DFT results

Crystal	Space group	Theory	Result
LuNi<sub>3</sub>Si<sub>2</sub>	P6/mmm	MACE-MPA-0 (machine-learned potential)	elastic stiffness constant C<sub>44</sub> 92.72 GPa; isotropic Poisson ratio (VRH) 0.264; longitudinal sound speed in the polycrystalline material 5.850 km s⁻¹; transverse elastic wave velocity in the polycrystal 3.313 km s⁻¹; Debye characteristic temperature from elastic data 458.0 K
Ru<sub>2</sub>CoSi	F-43m	HSEsol	calculated electronic band gap 0.00 eV